Calculations on an isolated neutral Ru–W atom pair (lowest electronic state found, spin-unrestricted) with scalar-relativistic MP2 (remark: less sure, as one determinant describes the pair poorly; unlike r2SCAN's) yield a net number of unpaired electrons at 2 Å of 0.00.